r²SCAN predicts that F at the (10-12)[1-210] symmetric tilt grain boundary in hcp Ru (one solute atom per 0.69 nm²) (remark: this method missed its lab check) has an E_seg at the most favorable segregation site, relative to a substitutional site in bulk Ru (negative if bound) of -1.14 eV.